DFT results

## substitutional nitrogen (N_O) near the interface in an amorphous SiO2-on-InGaZnO4 stack, both layers amorphous, at a depth of 1.3 Å in amorphous InGaZnO4 from interface 1, with 1 Ga and 2 In nearest neighbors
HSE06 results
remark: one site in one model
total spin magnetic moment (q = +5): 0.00 Bohr magnetons
shortest bond distance from the N atom, to a neighbouring O, charge state +5: 1.172 angstrom
Q(N) from IAO analysis, charge state +5: 0.33 e

## Mn replacing Si at the (113) twin boundary of C54-type TiSi2, 1.4 at./nm² of solute, a < b < c
PBEsol + Landauer transport results
remark: the same calculation in r2SCAN missed its lab check on pure metals' clean boundaries; the solute changed the boundary's structure; may not be converged
ΔRA relative to the clean boundary: 0.31 fΩ m²
areal resistance: 1.97 fΩ m²
1 − T̄ (T̄ = mean electron transmission probability): 54.1 %
area-normalized Landauer conductance: 0.2753 ×10¹⁵ S/m²